At the DFT-r2SCAN level, monoclinic Ga2PtMg2 (C2/m) shows a density of states at the Fermi level with spin-orbit coupling of 0.33 per eV per atom.